Computed values

L12 Pd3Au (space group Pm-3m), -1% biaxial strain in the (110) plane | RPBE | DOS near E$_F$ (about ±0.2 eV): 1.276 states/eV per atom